Computed values

compound	space group	system	functional	remark	work function [eV]
BaMg2N2	-	(110) slab, ≈11-Å-thick layer with the outermost Ba substituted by Sr, indices in the ordered crystal's lattice basis	PBE+D3(BJ)	doubtful	2.95
(110) AgCuAl2 surface	P4mm	7.9 Å thick	LDA	-	4.59